Computed values

According to r2SCAN, a self-trapped electron in GaAl2N3 in Cm (remark: no self-trapped carrier was found) has a self-trapping energy E<sub>ST</sub> of 0.00 eV.
At the r2SCAN level, a (0001)-oriented surface of NiMn<sub>2</sub>O<sub>6</sub> in P-31m (top layer half a layer of Ni, then 3 O) shows an average surface stress (f<sub>xx</sub> + f<sub>yy</sub>)/2 (positive in tension) of -1.1 N/m.
At the r2SCAN level, a (1 3 1)-oriented surface of Mg<sub>6</sub>SeS<sub>5</sub> in C2/m (top layer Mg<sub>6</sub>SeS<sub>5</sub>, then Mg<sub>6</sub>SeS<sub>5</sub>) shows an outward relaxation of surface Mg atoms relative to the slab center of -0.12 Å, an outward relaxation of surface S atoms relative to the slab center of 0.05 Å and an outward relaxation of surface Se atoms relative to the slab center of 0.22 Å.
According to HSE06, the (010) surface of Ca2ZrSi4O12 in P21/m (ending in half a plane of CaZr over 2 O, from the bulk band edges) has an ionization potential (IP) of 6.90 eV.
According to r2SCAN, the (10-11) surface of Ta2GaC MAX phase in P63/mmc (ending in half a plane of C over Ga) has a surface energy per unit area of 2.30 J m⁻².
At the r2SCAN with HSE06 band edges level, a P-on-Si substitution (P<sub>Si</sub>) in calcium magnesium silicide (CaMgSi) in Pnma (at the chemical potential limit most favorable to the defect) shows a defect formation energy of the +1 charge state for E<sub>F</sub> at the valence band edge of 0.17 eV and a defect formation energy of the 0 charge state for E<sub>F</sub> at the valence band edge of 0.45 eV.
At the r2SCAN on a learned potential's paths level, La migration by the vacancy mechanism in LaPdAs in P63/mmc (path: the easiest) shows an activation barrier for hopping of 2.36 eV.
At the HSE06 on a learned potential's paths level, S migration by the interstitial mechanism in In2S3 in R-3c (path: the easiest) shows an activation barrier for hopping of 0.34 eV.
At the r2SCAN level, the (010) surface of CsYP2O7 in P21/c (ending in O over O, from the bulk band edges) shows an E<sub>vac</sub> − E<sub>CBM</sub> of 0.12 eV.
At the r2SCAN level, the BCuSSe(221) surface in Cc (terminated by Se over CuB₂SeS, from the bulk band edges) shows an E<sub>vac</sub> − E<sub>CBM</sub> of 3.49 eV.
At the HSE06 level, a (1 1 2)-oriented surface of rhodium vanadate (RhVO<sub>4</sub>) in Cmcm (top layer half a layer of O, then half a layer of O and O, from the bulk band edges) shows an E<sub>vac</sub> − E<sub>CBM</sub> of 5.90 eV.
At the r2SCAN level, the (10-1) surface of Ni7Si8 in P2/m (ending in Ni2Si2 over 2 Si) shows a vacuum work function of 4.44 eV.